Task: estimate the rVV10 result for Ge₂Ga₂Te₅ (P3̄m1) (+1.2% biaxial strain in the (0001) plane) (remark: doubtful: the k-mesh, or the interpolation on it, may be too coarse).
Answer: density of states within about 0.2 eV of the Fermi level 0.451 states/eV per atom

Q: What does GGA-PBE give for Os₂BSb (P2₁)?
A: The density of states within about 0.2 eV of the Fermi level is 0.719 states/eV per atom.

Task: estimate the GGA-PBEsol result for Ir₃Si (Pm3̄m) (on the lattice of Ni3Si).
Answer: density of states within about 0.2 eV of the Fermi level 0.683 states/eV per atom and mean Fermi velocity 3.989 10⁵ m/s

Q: What does LDA give for ZrTiTa2Si2 (Amm2) (at 6 GPa)?
A: The density of states within about 0.2 eV of the Fermi level is 0.839 states/eV per atom.